Calculated properties

crystal	case	method	remark	log10 of the reaction probability per collision from the gas (300 °C, if the layer doesn't block it)
CH3CH(CH3)OH* → CH3CH(CH2)OH* + H* on Ru(0001) precovered with 2.0 CH2CHCHCH2/nm²	slab cell with a surface area of 1.02 nm²	harmonic transition-state theory on optB88-vdW//rev-vdW-DF2	the same calculation in rev-vdW-DF2 missed its lab check on clean surfaces' barriers; any barrier to entering the layer is left out; may be too fast, as any rise to the separated fragments isn't counted	-4.0